Simulation summary

Compound; Space group; System; Method; Remark; Result
VPtSe3Te; Pm; sheet, 1 layer; r2SCAN+D3(BJ)+SOC; -; net magnetization 0.17 Bohr magnetons per atom
NiTaO4; I4_1md; (110) facet, 4.6 Å thick film; N12-SX; doubtful: it includes the strain energy of another functional's geometry; specific surface energy 0.96 J/m^2
Nb8Ir; Fmmm; -; r²SCAN; -; density of electronic states g(E) within roughly 0.2 eV on either side of the Fermi level 0.842 states/eV per atom
magnesium iodide (MgI2); P3m1; atomically thin sheet, layer number N = 1; HSE06+D3; -; "average distance from each atom to its closest neighbor 2.919 angstrom; vertical height h between the lowest and highest atoms 3.324 angstrom; lattice parameter a 4.157 angstrom"
PdAgSn2; P-3m1; (10-10) surface, 10.8 Å film; r²SCAN; -; specific surface energy 0.82 J/m^2
CaLaCuTe3; P2_1/m; (010) facet, 6.4 Å thick film; HSE03; -; calculated lowest direct band-gap energy E_dir 0.933 eV
Pt7ZnSi2; I4/mmm; -; MACE-MPA-0 (machine-learned potential); without LO-TO splitting; highest Γ-point phonon frequency 365 cm^-1
Ir2CuAl4; R-3m; (0001) facet, 13.3 Å thick film; HLE17; -; calculated Eg 0.00 eV
Cd3SSe2; P6_3mc; (10-10) facet, 11.0 Å thick film; r²SCAN; -; specific surface energy 0.34 J/m^2
Zr5RuSb3; P6_3/mcm; Pb replacing Sb (PbSb), substitution level 1/12; r2SCAN+SOC; -; density of electronic states g(E) within roughly 0.4 eV on either side of the Fermi level 0.657 states/eV per atom
Mg2La3Ag; P4/mmm; (101) facet, 11.0 Å thick film; LDA; -; work function φ 3.03 eV
LaRuGe3; I4mm; -; r2SCAN+SOC; -; density of electronic states g(E) within roughly 0.2 eV on either side of the Fermi level 0.378 states/eV per atom